## S at the Σ7 (111) twist grain boundary in fcc Cu, solute concentration per unit boundary area: 0.86 nm⁻²
RPBE results
remark: the same calculation in r2SCAN missed its lab check
minimum segregation energy over all sites, relative to the most stable bulk Cu site (negative if bound): -0.44 eV